DFT results

formula & space group & method & result \\
\hline
trigonal Cr1 Mn1 S1 Te1 & P3m1, No. 156 & DFT (PBEsol) & a-axis length 3.572 angstrom; unit-cell edge length c 6.189 angstrom; ρ 6.473 g/cm^3; avg. NN distance r$_{NN}$ 2.497 angstrom \\
rock-salt ScAs & Fm-3m & DFT (PBE) & average DOS within approximately ±0.2 eV of the Fermi level 0.135 states/eV per atom; Hill-averaged shear modulus G$_{H}$ 53.72 GPa; polycrystalline Young's modulus (Hill) 133.3 GPa; second-order elastic constant C$_{11}$ 192.1 GPa; second-order elastic constant C$_{12}$ 32.74 GPa; second-order elastic constant C$_{44}$ 41.06 GPa \\